{"compound": "ScGe2NbO8", "space_group": "I-4m2", "method": "DFT-LDA", "V/N [Å^3/atom]": 10.9}
{"compound": "Ta5NbW6", "space_group": "Cm", "method": "DFT (PBE)", "V/N [Å^3/atom]": 17.0}
{"compound": "Ge6Se7S5", "space_group": "P1", "method": "DFT (PBEsol)", "V/N [Å^3/atom]": 27.7}
{"compound": "Pt2GeSi", "space_group": "Pmn2_1", "method": "DFT (PBEsol)", "V/N [Å^3/atom]": 15.5}
{"compound": "SrMgInAg", "space_group": "I4/mmm", "method": "DFT (PBEsol)", "V/N [Å^3/atom]": 24.6}
{"compound": "HfTi3O8", "space_group": "C222", "method": "DFT (PBEsol)", "V/N [Å^3/atom]": 12.0}
{"compound": "tetragonal SrHfO3", "space_group": "I4/mcm", "method": "r2SCAN meta-GGA", "V/N [Å^3/atom]": 13.6}
{"compound": "GeBiTe2", "space_group": "R-3m", "method": "PET-OMAD-S (machine-learned potential)", "V/N [Å^3/atom]": 28.7}